With r2SCAN, we obtain for Dy2MgSn2 (P4/mbm, #127) (remark: 4f moments left out) a net magnetic moment μ of 0.00 μB per atom.

With HSE06, we obtain for Mg5ZrTa2N8 (P1) a theoretical minimum direct energy gap of 2.90 eV.

Calculations on a (11-1)-oriented K2WOF6 surface (Cm, #8) with r²SCAN+U+rVV10 yield a specific surface energy of 0.17 J m-2.

With r²SCAN+rVV10, we obtain for a (101)-oriented Sn4S5 surface (I4/m, #87) (remark: perhaps lowered by a distortion) a specific surface energy of 0.28 J m-2.

With r²SCAN+D4, we obtain for GeNb9O9Cl20F (Cm) a theoretical minimum direct energy gap of 1.07 eV.

Calculations on Ti3MoN4 (Pm-3m, #221) with r2SCAN yield a heat of formation of -1.50 eV atom⁻¹.

With r2SCAN, we obtain for CuZn2AlTe4 (I-4, #82) (temperature: 300) a κL along the highest-κ direction at 300 K (r2SCAN, BTE) of 11.92 W/m-K, a mean κ_lat at 300 K with no phonon–isotope scattering (r2SCAN phonon BTE) of 11.89 W/m-K, a 4ph scattering rate Γ_4ph normalised by the total rate for heat-carrying modes at 300 K (BTE with r2SCAN force constants) of 15.3 %, a mean free path above which phonons carry half of the heat at 300 K (Boltzmann transport, r²SCAN) of 222.1 nm, a lattice thermal conductivity along the a axis at 300 K from the Boltzmann transport equation with r2SCAN of 11.92 W/m-K and a b-axis lattice thermal conductivity at 300 K from the Boltzmann transport equation with r2SCAN of 11.92 W/m-K.

With r2SCAN, we obtain for Pb3LaTiNb3O14 (P1) a theoretical Kane energy EP of the lowest direct interband transition of 0.01 eV.

With r²SCAN+rVV10, we obtain for TiTe3 (P21/m, #11) a volume per atom of 27.4 Å³/atom.

Calculations on Zr3Te4Se2 (C2/m, #12) with r²SCAN+D4 yield a T_vis (daylight, 10 nm thick film) of 50 %, a spectral width of the hyperbolic region of 0.00 eV, a metric chroma (C*) of 20, a color coordinate L* of 68, an a* (+ red, − green) of 4 and a b* component in CIE L*a*b* color space of 19.

With r²SCAN+rVV10, we obtain for ZnB2Se4 (I-4, #82) a heat of formation of -0.34 eV atom⁻¹.

Calculations on CSe2 (Cmce, #64) with Boltzmann transport at a constant relaxation time (r²SCAN's bands fitted to HSE06's, with spin-orbit coupling) yield a hole transport effective mass at 600 K and a carrier density of 10²¹ cm⁻³ of 1.35 m₀, a p-type Seebeck coefficient S (CRTA, p = 10²¹ cm⁻³, T = 600 K) of 104 uV/K, an n-type power factor anisotropy at 600 K (best-axis peak over worst-axis value at the same doping) of 6.4, a best-to-worst-axis S²σ ratio at 600 K, at the hole concentration that maximizes the best-axis S²σ of 2.6, a Fermi surface complexity factor at an electron concentration of 10²¹ cm⁻³ and 600 K of 1.9 and a p-type Fermi surface complexity factor Nv*K* (10²¹ cm⁻³, 600 K) of 1.6.